According to ωB97M-V//ωB97X-D3(BJ), gaseous FeMe(CO)2 (name: dicarbonyl(methyl)iron) (remark: not checked against measurements; a ground state's spin is unsure) has an adiabatic ionization energy of 6.99 eV.
At the ωB97M-V//ωB97X-D3(BJ) level, gaseous Co(SiH3)(CO) (name: carbonyl(silyl)cobalt) (remark: not checked against measurements; spin-contaminated) shows an adiabatic ionization energy (the cation is rearranged) of 7.52 eV.